An Y substitutional on Ti (Y_Ti) in tetragonal BaTiO3 [#99] was studied in DD-RSH-CAM (remark: the perfect host is probably unstable at 0 K), where its distance from the Y atom to its nearest neighbour, O (charge +1) equals 2.14 Å and its displacement of the Y atom from the lattice site (charge +1) equals 0.07 Å.